DFT results

According to GGA-PBEsol, tetragonal PtCd4 in I4/m has a density of states within about 0.4 eV of the Fermi level of 0.255 states/eV per atom. According to r²SCAN, orthorhombic FePtPd6Ni8 in Cmmm has a density of states within about 0.4 eV of the Fermi level of 0.903 states/eV per atom, a spin polarisation near the Fermi level of -66.08 %, a largest spin moment on one atom of 3.361 μB and an energy of mixing from PtPd3Ni4 and FePd3Ni4 in the I4/mmm structure of -2.021 meV/atom.